Calculated properties

Task: estimate the r2SCAN + transition-state theory result for vacant O site in amorphous In–Zn oxide (In:Zn = 1:3) (153-atom model no. 2) (remark: a learned potential made the glass; not checked against measurements).
Answer: base-10 logarithm of the diffusivity prefactor D_0 in cm²/s in the +2 charge state, 100–400 °C -0.1

Task: estimate the HISS + transition-state theory with r2SCAN prefactors result for interstitial hydrogen in amorphous indium gallium zinc oxide (In:Ga:Zn = 3:1:1) (168-atom model no. 3) (remark: a learned potential made the glass; the activation energy is too high, to judge by measurements; corrected for the glass's own relaxation).
Answer: base-10 logarithm of the diffusivity prefactor D_0 in cm²/s in the +1 charge state, 100–400 °C -0.4

Q: What does HSE06 + transition-state theory with r2SCAN prefactors give for interstitial H in non-crystalline In-Zn oxide of metal ratio In:Zn = 5:1 (174-atom model no. 7) (remark: a learned potential made the glass; the activation energy is too high, to judge by measurements)?
A: The base-10 logarithm of the diffusivity prefactor D_0 in cm²/s in the +1 charge state, 100–400 °C is -1.8.

Task: estimate the HSE06 (relaxed in HSE06) + transition-state theory with r2SCAN prefactors result for an O vacancy in amorphous In-Ga-Zn oxide (In:Ga:Zn = 1:1:2) (162-atom sample no. 7) (remark: a learned potential made the glass; not checked against measurements; corrected for the glass's own relaxation).
Answer: base-10 logarithm of the diffusivity prefactor D_0 in cm²/s in the +2 charge state, 100–400 °C -1.3

Q: What does HSE06 (relaxed in HSE06) + transition-state theory with r2SCAN prefactors give for H interstitial in amorphous In₂O₃ (180-atom model no. 1) (remark: a learned potential made the glass; the activation energy is too high, to judge by measurements)?
A: The base-10 logarithm of the diffusivity prefactor D_0 in cm²/s in the +1 charge state, 100–400 °C is -2.0.

Q: What does DD-PBE0 + transition-state theory with r2SCAN prefactors give for vacant O site in amorphous Ga–Zn oxide (Ga:Zn = 5:1) (174-atom model no. 7) (remark: a learned potential made the glass; not checked against measurements)?
A: The base-10 logarithm of the diffusivity prefactor D_0 in cm²/s in the +2 charge state, 100–400 °C is -1.8.

Q: What does HSE06 (relaxed in HSE06) + transition-state theory with r2SCAN prefactors give for H interstitial defect in amorphous InGaZnO₄, cooling rate = 3 K/ps (168-atom model no. 2) (remark: a learned potential made the glass; the activation energy is too high, to judge by measurements)?
A: The base-10 logarithm of the diffusivity prefactor D_0 in cm²/s in the +1 charge state, 100–400 °C is -1.1.

Task: estimate the HSE06 + transition-state theory with r2SCAN prefactors result for vacant O site in amorphous In–Ga oxide (In:Ga = 1:2) (180-atom model no. 3) (remark: a learned potential made the glass; not checked against measurements).
Answer: base-10 logarithm of the diffusivity prefactor D_0 in cm²/s in the +2 charge state, 100–400 °C -1.0